DFT results

## VSeBr in P21/m
HSE06+D3 results
shortest center-to-vertex distance in the Se coordination polyhedron: 2.399 Å
maximum first-shell Se–neighbour separation r_max: 2.503 Å

## ordered AgScS1.5Se0.5 in C2
r²SCAN results
shortest center-to-vertex distance in the Se coordination polyhedron: 2.566 Å
maximum first-shell Se–neighbour separation r_max: 2.688 Å

## WMo2S2Se4 in Cm
r2SCAN+D3(BJ) results
shortest center-to-vertex distance in the Se coordination polyhedron: 2.517 Å
maximum first-shell Se–neighbour separation r_max: 2.537 Å

## AlBiSe in P21/m
r2SCAN+D3(BJ) results
shortest center-to-vertex distance in the Se coordination polyhedron: 2.450 Å
maximum first-shell Se–neighbour separation r_max: 2.482 Å

## HfSnPt2Se8 in P2/m
r2SCAN+D3(BJ) results
shortest center-to-vertex distance in the Se coordination polyhedron: 2.516 Å
maximum first-shell Se–neighbour separation r_max: 2.694 Å